When InGa3Te4 (P3m1) is calculated with PBE+D4 (remark: doubtful: it includes the strain energy of another functional's geometry), the enthalpy of formation is -0.27 eV atom⁻¹.
When hexagonal AsMo (P6₃/mmc, no. 194) is calculated with revTPSS (remark: doubtful: it includes the strain energy of another functional's geometry), the enthalpy of formation is -0.28 eV atom⁻¹.
When SnSiO4 (P2) is calculated with PBEsol, the enthalpy of formation is -2.12 eV atom⁻¹.
We ran LAK on hexagonal Cu₆IrPt (P-6m2, no. 187) (remark: doubtful: it includes the strain energy of another functional's geometry) and found that its enthalpy of formation is -0.02 eV atom⁻¹.